At the MS-B86bl level, the (110) surface of NbVRu2 (P4/mmm) (4.1 Å film) shows a vacuum work function of 4.34 eV. At the r2SCAN meta-GGA level, In8N4P2SbAs (P1) shows an E_form of 0.04 eV atom⁻¹. According to rVV10, HgPF6Br (P1) has an electron effective mass m* of 0.46 m₀. At the DFT-LDA level, SrPb2Se3 (Immm) shows a hole effective mass (harmonic mean over directions) of 0.224 m₀. At the GGA-PBEsol level, a neutral interstitial H atom (H_i) in CoPt4Ni3Si4 (Pm) (24-atom supercell) shows a mean density of states in a window of roughly ±0.4 eV centred on EF of 0.262 states/eV per atom. At the PET-OMat-S (machine-learned potential) level, ordered Sr0.25Ca0.75Se (Imma) shows an E_form of -2.02 eV atom⁻¹. At the MEAM (force field) level, Co3Cu4 (Imm2) shows an atomic volume of 11.7 Å³ per atom. At the HSE06 hybrid DFT level, Co substituting for Sn (Co_Sn) in cubic barium metastannate (site fraction 1/8) shows a calculated occupied-unoccupied gap of 1.700 eV, a cell spin magnetic moment of 5 μ_B and a maximum atom-resolved spin moment of 3.394 μ_B. At the GGA-PBEsol level, In substituting for Zn (5-fold site) in Sr2PdZn3Ga4 (C222) (1 in 9) shows a length of lattice vector a of 6.211 Å, a lattice constant b of 6.206 Å, a c of 10.43 Å, an avg. dopant–NN distance (5 neighbors) of 2.761 Å and a change in cell volume per atom of 1.846 %. At the PBEsol+DMFT level, a thin (101)-oriented layer of NbIr (thickness ~9 Å, V replacing the outermost Nb atoms) shows a largest local d moment surviving at long times in the paramagnet of 0.864 μ_B, a maximum short-time (τ = 0) d-shell moment of 2.105 μ_B and a mass enhancement m*/m of 1.469. According to r²SCAN+D3(BJ)-ATM+SOC, an ultrathin sheet of ordered InSe0.5S0.5 (Pmn21) (3L) has a cleavage energy of 0.22 J m⁻². According to GGA-PBEsol, a thin (100)-oriented layer of FeIr2Rh (thickness ≈ 8 Å, indexed as {110} in the underlying tetragonal cell, Co substituted for the outermost Fe) has a magnetization M of 0.66 μB/atom. According to GGA-PBEsol, a neutral C vacancy in Ti3HfCN3 (Amm2) (32-atom cell) has a mean density of states in a window of roughly ±0.4 eV centred on EF of 0.376 states/eV per atom. At the TASK level, As substituting for S (As_S) (next to 2 Cd and 2 Zn) in ordered Cd0.25Zn0.75S0.5Se0.5 (Amm2) (doped with 25% arsenic) (remark: doubtful: the moment doesn't fit the electron count, so bands are partly filled on this k-mesh) shows a cell spin magnetic moment of 0.841 μ_B and a maximum atom-resolved spin moment of 0.207 μ_B. At the EAM (force field) level, Au2Ag7 (P-31m) shows a bulk modulus K of 110 GPa. According to r2SCAN meta-GGA, the neutral Se vacancy (V_Se) (next to 2 Cu and 2 Ge) in copper germanium selenide (Cu2GeSe3) (P31m) (36-atom supercell) has a mean outward NN displacement Δr around the defect of 0.043 Å and a maximum change in position of a host atom of 0.513 Å. According to r²SCAN+SOC, the (11-20) surface of ordered LaCuGe0.5Sn0.5 (P-6m2) (6.6 Å thick) has a vacuum work function of 3.70 eV. According to GGA-PBEsol, the (001) surface of Ra2GeO4 (I4/mmm) (13.3 Å film) has a calculated minimum direct energy gap of 2.087 eV. At the HSE06 hybrid DFT level, the (101) surface of Rh5Zn4Si (P4/mmm) (8.7 Å film) (remark: doubtful: it includes the strain energy of another functional's geometry) shows a surface energy per unit area of 2.13 J m⁻². At the GGA-PBEsol level, the (10-10) surface of La2RuIr3 (P63/mmc) (14.1 Å thick) shows a vacuum work function of 2.89 eV. According to HISS, Se substituting for Br (Se_Br) (site 1 of 4) in molybdenum(III) bromide (MoBr3) (Pmmn) (site fraction 1/24) has a calculated maximum gap around the Fermi energy of 2.055 eV, a calculated occupied-unoccupied gap of 2.055 eV, a cell spin magnetic moment of 1 μ_B and a maximum atom-resolved spin moment of 2.276 μ_B. According to r2SCAN meta-GGA, a neutral Mg-on-Ga antisite (14-fold site) in MgRu4FeGa2 (P4/mmm) (32-atom cell, from the pure elements) (remark: not the ground state; doubtful: it includes the strain energy of another functional's geometry) has an energy of formation of 1.45 eV. At the GGA-PBEsol level, Zr3TiVAg (I4/mmm) (remark: doubtful) shows a calculated band gap Eg of 0.00 eV. According to DD-r²SCANH, Al substituting for Mg (Al_Mg) in BaMgSiS4 (P21/m) (site fraction 1/4) (remark: doubtful) has a calculated maximum gap around the Fermi energy of 1.958 eV.